DFT results

| Formula | System | Theory | Remark | Result |
|---|---|---|---|---|
| InGaZnO4 in a low-density amorphous state at 5.53 g/cm³ | O atom (of a hydroxyl; neighbours In at 2.09 Å (which has 5 O), In at 2.14 Å (6 O), In at 2.52 Å (7 O); H at 0.996 Å; 1.0 Å from the defect) at interstitial H (charge +1; as a hydroxyl; nearest metals Zn at 2.5 Å, In at 2.6 Å, In at 2.6 Å, In at 2.7 Å and Ga at 2.9 Å) | r2SCAN | not checked against measurements; a learned potential made the glass; without the cell's charged background, about 0.2 eV higher per unit of positive charge; with the core hole its sign may differ | initial-state O 1s binding energy relative to the average for oxygen in the defect-free film 0.56 eV; initial-state oxygen 1s core-electron binding energy minus that of the same atom without the defect 1.21 eV |
| gaseous WO2Br⁻ | singlet, anion of: bromodioxotungsten | B2GP-PLYP-D3(BJ)//ωB97X-D3(BJ) | - | electronic energy of the triplet state with respect to the singlet state 0.50 eV |
| gaseous B(CF3)2 | name: bis(trifluoromethyl)boron | B2GP-PLYP-D3(BJ)//ωB97X-D3(BJ) | not checked against measurements | vertical IP 10.56 eV; IP_ad (cation rearranges during geometry optimization) 5.62 eV; vertical electron affinity 1.61 eV |
| hexagonal La2O3 | Ga interstitial migration, path: the lowest for long-range travel within one plane, charge +1 | r2SCAN | not checked against measurements | migration barrier 1.68 eV |
| amorphous Ga2O3 (a-Ga2O3) | O atom (bonded to 3 Ga; 3.72 Å from the defect) at an O vacancy holding one H (charge -1; as H on metal; the missing O was bonded to 3 Ga; nearest metals Ga at 1.7 Å, Ga at 1.9 Å, Ga at 2.2 Å, Ga at 2.7 Å and Ga at 3.2 Å) | r2SCAN | not checked against measurements; a learned potential made the glass; metals trap two of the electrons, and in HSE06 such forms are almost never as stable as charge +1; without the cell's charged background, about 0.2 eV higher per unit of positive charge; with the core hole its sign may differ | initial-state O 1s binding energy relative to the average for oxygen in the defect-free film 0.07 eV; initial-state oxygen 1s core-electron binding energy minus that of the same atom without the defect -0.09 eV |
| fourth transition state in the aqueous cleavage of the Y-O bond of Y(OH)2(H2O)-OSi(OH)3 (a cluster model of a silicate of Y) by HF2⁻ | 3 further explicit waters, etchant at 1 mol/L, a path on which the metal first binds the new group; at this point: Y-O breaks | B3LYP-D4/C-PCM | - | d(Y–O) for the bond to the leaving group 3.471 angstrom; absolute value of the imaginary frequency 78 cm^-1 |
| Ba vacancy at the 180° domain wall on (100) in tetragonal BaTiO3 | pseudomorphic to SrTiO3, q = -2, defect coordinates (0, 0, 0) referred to the non-polar parent structure, defect coverage of one per 65 Å² of wall, planar wall displacement | HSE06 on r²SCAN+rVV10 geometries | not checked against measurements; uncorrected for its images' field, which can attract the wall; may not be converged with the cell's length | domain-wall step barrier through the defect, easier direction 0.488 eV; energy barrier for the domain wall to step through the defect in the harder direction 0.507 eV; ΔE_barrier for the DW to pass the defect, overall, easier direction 0.507 eV; ΔE_barrier for the DW to pass the defect, overall, harder direction 0.507 eV |
| cyclo[C(CH2CH3)CH2CH2CH2CH2] on Ni-terminated δ-Ni2Si(100) (axes b < a < c) | - | optB88-vdW//rev-vdW-DF2 | the same calculation in rev-vdW-DF2 missed its lab check | formation energy ΔEf with respect to gaseous CH4 and H2 4.44 eV |